Simulation summary

Formula & Symmetry & Case & Functional & Remark & Maximum host-atom displacement [Å] \\
\hline
Fr2KAgF6 & Fm-3m & neutral Li interstitial, 30-atom cell & r2SCAN & - & 0.640 \\
Zn6S3Se2Te & Cm & neutral Te interstitial, 36-atom cell & HSE06 & - & 1.643 \\
MoSiC$_2$ & #160 & neutral Si self-interstitial, 28-atom host supercell & r2SCAN & - & 0.318 \\
yttrium lutetium aluminum oxide (Y$_2$LuAlO$_6$) & #148 & neutral H interstitial, 30-atom host supercell & r2SCAN & - & 0.684 \\
hafnium niobium aluminum carbide (Hf$_4$Nb$_2$Al$_3$C$_3$) & #15 & neutral Al self-interstitial, 24-atom host supercell & r2SCAN & - & 0.633 \\
wurtzite AlAs & - & neutral Li interstitial, 48-atom host supercell & r2SCAN & - & 0.123 \\
strontium tin germanide (Sr$_2$SnGe$_2$) & #127 & neutral Sr self-interstitial, 30-atom host supercell & r2SCAN & doubtful: the cell's symmetry or starting geometry may have kept it from a lower structure & 0.757 \\
thorium thallium fluoride (ThTl$_2$F$_6$) & #189 & neutral Tl self-interstitial, 27-atom host supercell & r2SCAN & - & 1.013 \\
barium palladium bismuth phosphide (BaPd$_4$BiP$_2$) & #123 & neutral Pd monovacancy, 32-atom host supercell & r2SCAN & - & 0.331 \\
K$_3$NaP$_2$O$_6$F$_2$ & #164 & neutral P self-interstitial, 42-atom host supercell & HSE06 & - & 1.136 \\
titanium telluride (TiTe) & #109 & neutral C interstitial, 36-atom host supercell & r2SCAN & - & 0.173 \\
gold indium oxide (AuInO$_2$) & #166 & neutral Au self-interstitial, 28-atom host supercell & r2SCAN & - & 1.225 \\
SnGe$_2$Si$_9$ & #8 & neutral Sn self-interstitial, 36-atom host supercell & r2SCAN & - & 1.562 \\
hafnium tin oxide (HfSnO$_4$) & #65 & neutral O self-interstitial, 48-atom host supercell & r2SCAN & - & 0.723 \\
palladium oxide (Pd$_2$O$_3$) & #65 & neutral C interstitial, 30-atom host supercell & r2SCAN & - & 1.210 \\
shandite Co$_3$Sn$_2$Se$_2$ & #166 & neutral Co monovacancy, 28-atom host supercell & r2SCAN & - & 0.235 \\
Ag$_2$SnAsSe$_4$ & #1 & neutral Se self-interstitial, 32-atom host supercell & r2SCAN & - & 1.128 \\
Sb$_8$Te$_3$ & #12 & neutral Sb self-interstitial, 33-atom host supercell & r²SCAN+D3(BJ) & - & 0.880 \\
vanadium carbide (V$_4$C$_3$) & #65 & neutral C self-interstitial, 28-atom host supercell & r2SCAN & - & 0.072 \\
silver copper tin antimonide (Ag$_{11}$CuSn$_3$Sb) & #25 & neutral Ag self-interstitial, 32-atom host supercell & r2SCAN & - & 2.495 \\
PtS$_2$O$_8$ & #12 & neutral Cu interstitial, 33-atom host supercell & r²SCAN+D3(BJ) & - & 0.844 \\
Mg-Pd-Ag compound Mg$_3$Pd$_2$Ag$_3$ & #189 & neutral H interstitial, 24-atom host supercell & r2SCAN & - & 0.147 \\
ordered Sn$_{0.5}$Ge$_{0.5}$ & #115 & neutral Cu interstitial, 32-atom host supercell & r2SCAN & - & 0.102 \\
sodalite-type Cd$_4$Al$_6$O$_{12}$Te & - & neutral Cd self-interstitial, 46-atom host supercell & r2SCAN & - & 0.502 \\